Computed values

MgPd14In (P4/mmm) by HISS => near-Fermi-level density of states (DOS, window half-width ≈ 0.4 eV) 0.681 states/eV per atom
Ba2Pd6SiAs (R-3m), neutral Ba vacancy, 30-atom cell by r2SCAN (remark: doubtful) => near-Fermi-level density of states (DOS, window half-width ≈ 0.4 eV) 0.302 states/eV per atom
RhCoNi4Al6 (Pmm2), Au substituting for Ni (site 4 of 4), 1 in 8 by r²SCAN+rVV10 => near-Fermi-level density of states (DOS, window half-width ≈ 0.4 eV) 0.400 states/eV per atom, DOS spin polarization near E_F -10.88 %, net μ_spin per cell 3.029 Bohr magnetons, maximum site-projected spin moment 1.178 Bohr magnetons
NbW₂MoS₈ (Pmm2, #25), neutral S on the W site (SW) (site 1 of 2), cell size N_atoms = 24 by LDA => near-Fermi-level density of states (DOS, window half-width ≈ 0.4 eV) 0.404 states/eV per atom
Ti₂AlSn (P4/mmm, #123), neutral interstitial Xe (Xeᵢ), cell size N_atoms = 32 by MS-PBEl => near-Fermi-level density of states (DOS, window half-width ≈ 0.4 eV) 0.702 states/eV per atom
ZrTi₃Pt₄Si₄ (Pm, #6), neutral vacancy on the Ti sublattice (VTi) (site 1 of 3), cell size N_atoms = 24 by v2-sregTM => near-Fermi-level density of states (DOS, window half-width ≈ 0.4 eV) 0.527 states/eV per atom
Hf₅Nb₃CN₇ (Pm, #6), neutral interstitial C (Cᵢ), cell size N_atoms = 32 by HSE06 => near-Fermi-level density of states (DOS, window half-width ≈ 0.4 eV) 0.262 states/eV per atom
Ta₂V₃W (R3̄m, #166), neutral Ta on the vanadium site (Ta_{V}), cell size N_atoms = 24 by r2SCAN => near-Fermi-level density of states (DOS, window half-width ≈ 0.4 eV) 0.645 states/eV per atom
IrB₃ (P6₃/mmc, #194), neutral vacancy on the B sublattice (VB) (6-fold site), cell size N_atoms = 32 by HSE06 => near-Fermi-level density of states (DOS, window half-width ≈ 0.4 eV) 0.253 states/eV per atom
Ca9In4N (P-1), neutral Ca interstitial, 28-atom cell by HISS => near-Fermi-level density of states (DOS, window half-width ≈ 0.4 eV) 0.552 states/eV per atom
TiMo₂TaSi₄ (Pmm2, #25), neutral Mo on the Ti site (MoTi), cell size N_atoms = 32 by r2SCAN => near-Fermi-level density of states (DOS, window half-width ≈ 0.4 eV) 0.474 states/eV per atom
alpha-Sn, substitutional Lu (LuSn), 1/32 substitution by r2SCAN => near-Fermi-level density of states (DOS, window half-width ≈ 0.4 eV) 0.203 states/eV per atom